diamond-cubic Ge [Fd-3m], Ga on Ge's site next to a vacancy of Ge, at the measured lattice, charge 0, spin 1/2, about Cs symmetry, nucleus: Ge with 4 Ge at 2.45 to 2.46 Å, 4.15 Å from the atom with the most spin, mean of 2 alike | HSE06 (remark: sensitive to the k-mesh; rough, as it's sensitive to the k-mesh; the isotropic part lacks core polarization) | isotropic ⁷³Ge hyperfine coupling a -13.7 MHz | axial ⁷³Ge hyperfine coupling b (A∥ = a + 2b) -1.98 MHz
zinc-blende SiGe, Mn at an interstitial site (Mn_i), an ordered alloy, charge +1, spin 2, about C3v symmetry, nucleus: Ge with 4 Si at 2.39 to 2.47 Å and 1 Mn at 2.83 Å, 2.83 Å from the atom with the most spin, mean of 3 alike | DD-PBE0 on HSE06 geometries (remark: the isotropic part lacks core polarization) | isotropic ⁷³Ge hyperfine coupling a -1.98 MHz | axial ⁷³Ge hyperfine coupling b (A∥ = a + 2b) 0.18 MHz
wurtzite AlN [P63mc], Li-Ge pair (Li_Al–Ge_Al), charge 0, spin 1/2, about Cs symmetry, nucleus: Ge with 4 N at 1.82 to 1.89 Å, part of the defect, 4.93 Å from the atom with the most spin | HSE06 (remark: the isotropic part lacks core polarization) | isotropic ⁷³Ge hyperfine coupling a -0.14 MHz | axial ⁷³Ge hyperfine coupling b (A∥ = a + 2b) -0.11 MHz
rutile GeO2 [P42/mnm], Mn on Ge's site, charge -1, spin 2, about D2h symmetry, nucleus: Ge with 6 O at 1.81 to 1.92 Å, 3.45 Å from the atom with the most spin, mean of 4 alike | HSE06 (remark: the isotropic part lacks core polarization) | isotropic ⁷³Ge hyperfine coupling a -1.87 MHz | axial ⁷³Ge hyperfine coupling b (A∥ = a + 2b) -0.10 MHz
baddeleyite (ZrO2), O-Ge pair (O_i–Ge_Zr), charge +1, spin 1/2, about C1 symmetry, nucleus: Ge with 6 O at 1.84 to 1.97 Å, part of the defect, 2.69 Å from the atom with the most spin | PBEsol on HSE06 geometries (remark: the isotropic part lacks core polarization) | isotropic ⁷³Ge hyperfine coupling a 7.86 MHz | axial ⁷³Ge hyperfine coupling b (A∥ = a + 2b) -0.12 MHz
alpha-Al2O3, Zn-Ge pair (Zn_Al–Ge_Al), charge -1, spin 1/2, about C3 symmetry, nucleus: Ge with 6 O at 1.99 to 2.07 Å, part of the defect and with the most spin | DD-PBE0 on HSE06 geometries (remark: this charge is never the stable one; the isotropic part lacks core polarization) | isotropic ⁷³Ge hyperfine coupling a -1612 MHz | axial ⁷³Ge hyperfine coupling b (A∥ = a + 2b) -3.54 MHz
3C-GaP, Ge-for-P substitution (Ge_P), charge 0, spin 1/2, about C1 symmetry, nucleus: Ge with 4 Ga at 2.38 to 2.52 Å, part of the defect and with the most spin | DD-PBE0 on HSE06 geometries (remark: sensitive to the k-mesh; the isotropic part lacks core polarization) | isotropic ⁷³Ge hyperfine coupling a 5.87 MHz | axial ⁷³Ge hyperfine coupling b (A∥ = a + 2b) -13.1 MHz
β-Ga2O3 [C2/m], Ge on Ga's site next to N on O's site, charge +1, spin 1/2, on the Ga site with 4 O at a mean 1.84 Å and the O site with 3 Ga at a mean 1.87 Å, about C1 symmetry, nucleus: Ge with 3 O at 1.76 to 1.77 Å and 1 N at 1.83 Å, part of the defect, 1.83 Å from the atom with the most spin | HSE06 (remark: the isotropic part lacks core polarization) | isotropic ⁷³Ge hyperfine coupling a 20.6 MHz | axial ⁷³Ge hyperfine coupling b (A∥ = a + 2b) 0.52 MHz